Calculated properties

Calculations on Nb6 Pt1 W1 (space group I4/mmm) with r²SCAN yield a mean Bader atomic volume of niobium of 16.1 Å3, a mean Bader atomic volume of tungsten of 19.9 Å3 and a mean Bader atomic volume of platinum of 22.0 Å3.
Calculations on Cu1 Mn1 S3 Tl1 (space group P2$_1$/m) with r²SCAN yield a d$_{NN}$(Cu–S) of 2.28 angstrom, a d$_{NN}$(Mn–S) of 2.37 angstrom and a d$_{NN}$(Tl–S) of 3.18 angstrom.